formula & symmetry & functional & magnetization M [Bohr magnetons per atom] \\
\hline
CuPd4O8 & R3m & DFT (LDA) & 0.00 \\